Crystal	Symmetry	System	Method	Remark	Result
gas-phase dissociative ionization e⁻ + Ge(vinyl)3 → Ge(vinyl)2⁺ + C2H3 + 2 e⁻	-	-	PBE0-D3(BJ)//ωB97X-D3(BJ)	not checked against measurements	reaction threshold energy from thermochemistry at 0 K 10.08 eV
Chevrel-phase Mo$_6$AgSe$_8$	-	at the r2SCAN equilibrium geometry	PBEsol + Boltzmann transport with a constant mean free path	the same calculation in r2SCAN missed its lab check	ordinary R$_H$ at 295 K (H ∥ a, low-field limit, negative if electron-like) -1.85 ×10⁻¹⁰ m³/C; initial slope dρ_H/dB of the ordinary Hall resistivity at 295 K for B ∥ c (negative if electron-like) -8.40 ×10⁻¹⁰ m³/C; ordinary Hall effect (OHE) coefficient averaged over orientations at 295 K (weak field, negative for electrons) -4.04 ×10⁻¹⁰ m³/C
gas-phase electron-impact dissociative ionization B(NCO)$_3$ + e⁻ → NCO⁺ + B(NCO)$_2$ + 2e⁻	-	-	ωB97M-V//ωB97X-D3(BJ)	not checked against measurements	reaction threshold energy from thermochemistry at 0 K 17.37 eV
interfacial Zn in the Cu(111)/Ti-TiN(111) coincidence interface (Ti-terminated TiN)	-	solute coverage 1 atom per 0.66 nm², 4:3 coincidence cell, 30° rotation, TiN strained -2.4% and -2.4%	GGA-PBEsol	the same calculation in r2SCAN missed its lab check; an idealized interface, with no sites tried inside the TiN; the conductor would break within itself first	Rice-Wang strengthening energy per solute atom (positive = strengthening, negative = embrittling), solute remaining on the Cu surface -0.18 eV
beta-Ga$_2$O$_3$	No. 12	C$_\text{O}$-H$_\text{i}$ complex, charge-state-specific ground-state geometry	r²SCAN	not checked against measurements	P$_{min}$ (q = +1, E$_F$ at VBM), lowest principal value of the elastic dipole tensor P$_{ij}$ (P > 0 for expansion) -1.3 eV; middle of the three eigenvalues of the elastic dipole P, charge state q = +1, Fermi level pinned at the VBM, P > 0 for expansion 12.3 eV; highest principal component of the elastic dipole tensor, P$_{max}$ (charge state +1, Fermi level at the valence band maximum, positive for expansion of the host) 14.1 eV
clean ruthenium (0001) surface	-	reaction Hf(OiPr)4 → C12H27HfO4* + H* (by C-H scission; Hf(OiPr)4 = tetraisopropoxohafnium) at a full inhibitor layer of (dimethylamino)trimethylsilane (bound by SiMe3(NMe2) → SiC5H14N* + ½ H2; 1.9 per nm²), cell footprint 1.57 nm², gas pressure set to 10 Pa	transition-state theory on rev-vdW-DF2//r2SCAN+rVV10	not checked against measurements; an unconfirmed saddle; assumes that the H is carried off; the inhibitors move aside, over an unknown barrier; with estimated vibrations	base-10 logarithm of the per-site net rate in s⁻¹ at 150 °C, assuming no competing reactions -5.4; base-10 logarithm of the per-site net rate in s⁻¹ at 250 °C, assuming no competing reactions -5.3; base-10 logarithm of the per-site net rate in s⁻¹ at 350 °C, assuming no competing reactions -5.2
BAs	No. 216	anti-phase boundary on the (112) plane, averaged over two nonequivalent interfaces	r²SCAN	-	normal displacement across the fault (positive for expansion) 0.025 Å
unimolecular decomposition Co(CO)(NO)(N$_2$)⁻ → N$_2$ + Co(CO)(NO)⁻ in vacuum	-	-	ωB97M-V//ωB97X-D3(BJ)	not checked against measurements; the double hybrid and the other functionals disagree; spin-contaminated	energy of dissociation at 0 K 0.20 eV